{"formula": "NbV5", "sg": "Cmmm, No. 65", "xc": "PET-OMAD-S (machine-learned potential)", "E_form [eV per atom]": 0.03}
{"formula": "Cs2GeClBr5", "sg": "I4mm, No. 107", "xc": "PET-OMat-S (machine-learned potential)", "E_form [eV per atom]": -1.33}